Computed values

## GeSiC2 [R3m], biaxial ε∥ = +2.4%, (0001) plane
PBEsol results
relative change in the (0001) interplanar spacing: -0.410 %

## GaAlO3 [R3m], biaxial ε∥ = +0.5%, (0001) plane
rev-vdW-DF2 results
relative change in the (0001) interplanar spacing: -1.470 %

## BeZnSeTe [P3m1], biaxial ε∥ = -1.5%, (0001) plane
PBEsol results
relative change in the (0001) interplanar spacing: 0.695 %

## SiSn [P6_3mc], biaxial ε∥ = +1.5%, (0001) plane
r2SCAN results
relative change in the (0001) interplanar spacing: -0.472 %

## Pt2Ga3 [P-3m1], biaxial ε∥ = -0.75%, (0001) plane
PBEsol results
relative change in the (0001) interplanar spacing: 0.905 %

## TiSiC2 [R3m], biaxial ε∥ = +0.75%, (0001) plane
PBEsol results
relative change in the (0001) interplanar spacing: -0.408 %

## wurtzite ZnO, biaxial ε∥ = +1%, (0001) plane
PBEsol results
relative change in the (0001) interplanar spacing: -1.046 %

## bromellite (BeO), biaxial ε∥ = -1%, (0001) plane
PBEsol results
relative change in the (0001) interplanar spacing: 0.380 %

## δ′-NbN, biaxial ε∥ = -1%, (0001) plane
PBEsol results
relative change in the (0001) interplanar spacing: 0.560 %

## TiP-type ZrAs [P6_3/mmc], biaxial ε∥ = -1%, (0001) plane
PBEsol results
relative change in the (0001) interplanar spacing: 0.949 %

## Y2C [R-3m], +4.5% biaxial strain in the (0001) plane
PBEsol results
relative change in the (0001) interplanar spacing: -1.989 %

## NaNCO [R3m], biaxial ε∥ = +1%, (0001) plane
r2SCAN results
relative change in the (0001) interplanar spacing: -0.467 %

## ScGaN2 [R-3m], biaxial ε∥ = -0.5%, (0001) plane
PBEsol results
relative change in the (0001) interplanar spacing: 0.241 %

## Zn2STe [P3m1], +1% biaxial strain in the (0001) plane
PBEsol results
relative change in the (0001) interplanar spacing: -0.565 %

## Ba2NH [R-3m], biaxial ε∥ = -0.5%, (0001) plane
PBEsol results
relative change in the (0001) interplanar spacing: 0.363 %

## 2H-SiC [P6_3mc], biaxial ε∥ = +3%, (0001) plane
PBEsol results
relative change in the (0001) interplanar spacing: -0.586 %

## ScAlN2 [R-3m], biaxial ε∥ = +0.8%, (0001) plane
PBEsol results
relative change in the (0001) interplanar spacing: -0.297 %

## wurtzite InN [P6_3mc], biaxial ε∥ = +1.2%, (0001) plane
PBEsol results
relative change in the (0001) interplanar spacing: -0.981 %

## InAlPAs [P3m1], biaxial ε∥ = -0.75%, (0001) plane
PBEsol results
relative change in the (0001) interplanar spacing: 0.393 %

## Li2ZrN2 [P-3m1], +1.6% biaxial strain in the (0001) plane
PBEsol results
relative change in the (0001) interplanar spacing: -0.883 %

## MgZnSe2 [R-3m], biaxial ε∥ = -1%, (0001) plane
PBEsol results
relative change in the (0001) interplanar spacing: 0.677 %

## MgGeN2 [P3m1], biaxial ε∥ = -3%, (0001) plane
PBEsol results
relative change in the (0001) interplanar spacing: 1.416 %

## PdTe2 [P-3m1], +0.8% biaxial strain in the (0001) plane
PBEsol results
relative change in the (0001) interplanar spacing: -0.910 %

## LiNO3 [R-3c], biaxial ε∥ = +0.8%, (0001) plane
PBEsol results
relative change in the (0001) interplanar spacing: -0.364 %